First-principles data

At the r2SCAN level, the Σ83 (119)[1-10] symmetric tilt grain boundary in rock-salt TaC shows a site-to-nucleus distance of the largest interstitial site of 2.27 Å. At the r2SCAN level, Y_{Zr}-H_{i} in monoclinic zirconium dioxide (P2_1/c) (charge 0, C1 symmetry, atom: the defect's H, with 1 O, 1 Zr and 1 Y as neighbours) shows a H···O distance to the nearest acceptor that the O–H bond points toward of 1.94 Å, a donor–acceptor distance d(O···O) for the closest acceptor faced by O–H of 2.6 Å and a ∠O–H···O (nearest acceptor faced by O–H) of 122 °.